First-principles data

SrTeO4, (100)-oriented slab, about 8 Å thick, with Se for the outermost O
functional: HSE06 hybrid DFT
calculated energy gap: 1.87 eV

Pt5Al (Cmmm), (010) slab, 17.5 Å film
functional: r2SCAN meta-GGA
electronic density of states near the Fermi level (within about 0.2 eV): 0.718 states/eV per atom

La2Rh2In (P4/mbm), (100) slab, 11.4 Å film
functional: HSE12
vacuum work function: 2.42 eV

PbTe2 (Pa-3), (001) slab, 7.6 Å film
functional: HSEsol
electron affinity χ: 3.41 eV

Ti3Ga, (111)-oriented slab, about 9 Å thick
functional: vdW-DF-cx
vacuum work function: 3.98 eV

chalcopyrite ZnGeAs2, Cr_{Ge}, 1 in 8
functional: DFT (PBEsol)
total spin moment per cell: 2 μ_B
maximum site-projected spin moment: 2.165 μ_B

Mg2Zr2Zn, (001) film, about 10 Å thick (on the ordered crystal's own axes), with Hg for the outermost Mg
functional: DFT (PBEsol)
vacuum work function: 4.05 eV

Fe3IrSi4 (R3), Ge_{Si} (next to 6 Fe, 1 Ir and 6 Si), 1 in 16
functional: r2SCAN meta-GGA
remark: doubtful: the cells may differ in a second way, such as a distortion that only some of them made, so their differences needn't come from the stated change
average distance from the impurity site to the 13 nearest atoms: 2.660 Å

AgCuIn4 (Cccm)
functional: r2SCAN meta-GGA
electronic density of states near the Fermi level (within about 0.4 eV): 0.339 states/eV per atom

purple plague (AuAl2) (Fm-3m), Pb substituting for Al, 1 in 16
functional: DFT-LDA
electronic density of states near the Fermi level (within about 0.4 eV): 0.283 states/eV per atom

Sc3Cu4Sn2 (P31m), Pt substituting for Cu (9-fold site), 1 in 12
functional: r2SCAN meta-GGA
substitutional energy: -1.52 eV

Ti2Pd5 (P-1), Zr substituting for Ti, 1 in 8
functional: DFT (PBEsol)
substitutional energy: -0.23 eV

In2Cu2Sn (C2/c), (001) slab, 5.7 Å film
functional: HSEsol
vacuum work function: 4.41 eV

LaSbO4 (C2/c), (001) slab, 10.2 Å film
functional: r2SCAN meta-GGA
ionization energy: 5.85 eV

ScHf4Zn5 (P4/mmm), (101) surface, 9.6 Å film
functional: OFR2
electronic density of states near the Fermi level (within about 0.2 eV): 0.928 states/eV per atom

ZrCuSi2 (P4/nmm)
functional: DFT (PBEsol)
calculated energy gap: 0.00 eV

BaIrRh2In4 (C2/m)
functional: r2SCAN meta-GGA
volume per atom: 22.6 Å3/atom

ScSbSe3 (P2_1/m), 2D slab, 2 layers
functional: HISS
ionization energy: 5.79 eV

Cd4SSe2Te (Amm2)
functional: HSE06 hybrid DFT
volume per atom: 29.6 Å3/atom

In3BiTe4 (I4/mmm), neutral Bi_{Te} (next to 1 Bi and 5 In), 32-atom cell
functional: SG4
electronic density of states near the Fermi level (within about 0.4 eV): 0.468 states/eV per atom

Sc6SbSe5 (C2/m), (010) slab, 5.8 Å film
functional: r2SCAN meta-GGA
vacuum work function: 2.89 eV

Pt5Pd2Zn (C2/m)
functional: AM05
electronic density of states near the Fermi level (within about 0.4 eV): 1.007 states/eV per atom

BaYMn4P4 (P4/mmm), Se substituting for P (4-fold site), 1 in 16
functional: r2SCAN meta-GGA
electronic density of states near the Fermi level (within about 0.4 eV): 0.478 states/eV per atom
spin polarisation in the vicinity of the Fermi level: 10.74 %
total spin moment per cell: 35.38 μ_B
maximum site-projected spin moment: 2.648 μ_B

Tl2MnSnCl6 (R-3)
functional: DFT-LDA
remark: not the ground state
maximum site-projected spin moment: 4.399 μ_B

Y2Ni4Ga3Si (P-4m2), neutral V_{Ga} (5-fold site), 30-atom cell
functional: r2SCAN+rVV10
electronic density of states near the Fermi level (within about 0.4 eV): 0.616 states/eV per atom

Bi2O2Se (C2/c), (001) surface, 5.7 Å film
functional: MACE-MPA-0 (machine-learned potential)
surface energy σ: 0.37 J m⁻²

Zr3RhNi2Ga3 (P-62m), (10-10) slab, 6.0 Å film
functional: r2SCAN+rVV10
electronic density of states near the Fermi level (within about 0.2 eV): 1.097 states/eV per atom

TiAu2Al (Fm-3m)
functional: r2SCAN+SOC
electronic density of states near the Fermi level (within about 0.2 eV): 0.459 states/eV per atom
mean carrier speed at the Fermi energy: 4.630 10⁵ m/s

delafossite PdCoO2, As_{O}, 1 in 14
functional: DFT (PBEsol)
remark: doubtful
electronic density of states near the Fermi level (within about 0.4 eV): 0.620 states/eV per atom

Sc4AuCu2Ga (R-3m), Ag substituting for Au, 1 in 4
functional: r2SCAN+SOC
electronic density of states near the Fermi level (within about 0.4 eV): 0.663 states/eV per atom

C15 NbCr2, Au_{Nb}, 1 in 8
functional: MS1
electronic density of states near the Fermi level (within about 0.4 eV): 0.860 states/eV per atom

La2Ni2GeSi (P4mm), Ga_{Si}, 1 in 4
functional: vdW-DF-cx
electronic density of states near the Fermi level (within about 0.4 eV): 0.833 states/eV per atom